First-principles data

1. H diffusion along the coincidence-site-lattice interface between Cu(111) and Ti(0001), 4:3 interface supercell, azimuthal rotation 30°, misfit strain of -0.6% and -0.6% taken up by Ti: GGA-PBEsol (remark: the same calculation in r2SCAN missed its lab check; an idealized interface) energy of the substitutional H above the most stable state of H there 0.98 eV